DFT results

## silicon carbide in F-43m, Ga_Si at the Si core of the 30° Shockley partial dislocation, Burgers vector 1/6⟨112⟩, line along ⟨110⟩, glide plane (111), core structure: glide set, with its core atoms paired along the line, one defect per 12.3 Å of line
HSE06 on r²SCAN geometries results
remark: the same calculation in r2SCAN missed its lab check in Si
dislocation binding energy for a Fermi level 0.77 eV above the valence band maximum, positive if attractive: 1.91 eV
dislocation binding energy for a Fermi level 2.23 eV above the valence band maximum, positive if attractive: 0.44 eV